SevenNet-l3i5 (machine-learned potential) predicts that orthorhombic Re5Al [Cmmm, #65] has a ΔH_f of 0.0 eV per atom.